Simulation summary

compound, space group, method, result
YMg7, I4/mmm, DFT-r2SCAN, interband ε2 (0.5 eV) 91; interband ε2 (0.75 eV) 49; interband ε2 (1 eV) 29; interband ε2 (1.25 eV) 35; interband ε2 (1.5 eV) 41; interband ε2 (2 eV) 19
Zr₅Ta, #8, DFT-r2SCAN, nearest neighbours (Zr–Ta) 2.95 Å; nearest neighbours (Zr–Zr) 3.03 Å